Simulation summary

AuLaTe₂ [Pnnm] / TPSSh / computed smallest direct gap: 2.097 eV
GeBi₂Te₄ [R3̄m], uniaxial [0001] strain of -0.5% / rVV10 / strain energy: 0.088 meV per atom / uniaxial stress (+ tensile, − compressive): -0.175 GPa
CuRh₅ [P4/mmm], under an applied pressure of 16 GPa / r2SCAN / V/N: 13 Å3/atom
SbTe₅ [P2/m] / r2SCAN / computed VBM–CBM gap: 0.0 eV